Simulation summary

Mg2Si2SbPAs2 in P1 | HSE06 | V/N: 24.1 Å³ per atom
Ge2 H6 O2 S1 in Cmcm, orthorhombic, [010] axis strained uniaxially by -0.75% | DD-r2SCANH | computed lowest direct band-gap energy E_dir: 5.998 eV